Zr<sub>2</sub>Sc<sub>16</sub>As<sub>6</sub>P<sub>9</sub>S<sub>3</sub> (space group P1), far pair; vdW-DF-cx (remark: doubtful: it includes the strain energy of another functional's geometry); interaction energy of the pair (negative for attraction): -0.087 eV